DFT results

[r²SCAN+rVV10] Cl2 on clean W(110), coverage 0.88 per nm², reacted: split into 2 × Cl (on W), 1 Cl-Cl bond opened: Σq_Bader over the original adsorbate atoms = -1.27 e, ΔΦ = -0.28 eV
[r²SCAN+rVV10] O2 on Ta-ended bare θ-TaN(0001), coverage 1.12 per nm², reacted: split into 2 × O (on Ta), 1 O-O bond opened (remark: the surface is metastable, as it has a lower form): Σq_Bader over the original adsorbate atoms = -2.46 e, ΔΦ = -0.05 eV, magnitude of the net Hirshfeld spin moment on the adsorbate = 0.00 μB
[r²SCAN+rVV10] clean TiN(100) with adsorbed ClF3, coverage 0.86 per nm², reacted: split into Cl (on Ti) and 3 × F (on Ti), 3 Cl-F bonds opened: Σq_Bader over the original adsorbate atoms = -2.60 e, ΔΦ = 2.19 eV
[r²SCAN+rVV10] F2 adsorbate on non-crystalline HfO2 with an areal density of 6.7 OH groups per nm², coverage 0.84 per nm², reacted: split into 2 × F (on Hf), 1 F-F bond opened (remark: one small patch, and a learned potential made the glass): Σq_Bader over the original adsorbate atoms = -1.54 e, vacuum level shift ΔE_vac due to adsorption = 0.56 eV
[r²SCAN+rVV10] SOCl2 adsorbed on the clean C54 TiSi2(001) surface, coverage 0.64 per nm², reacted: split into S (on Si and Ti), O (on Si and Ti) and 2 × Cl (on Ti), 1 S-O and 2 S-Cl bonds opened (remark: the thin slab distorts; the surface is metastable, as it has a lower form): Σq_Bader over the original adsorbate atoms = -4.02 e, ΔΦ = 0.85 eV
[r²SCAN+rVV10] Me2NSiH3 on a clean Ni(111) surface, coverage 1.20 per nm², reacted: split into SiC2H8N (on Ni) and H (on Ni), 1 Si-H bond opened: Σq_Bader over the original adsorbate atoms = -0.01 e, ΔΦ = -1.00 eV, magnitude of the net Hirshfeld spin moment on the adsorbate = 0.04 μB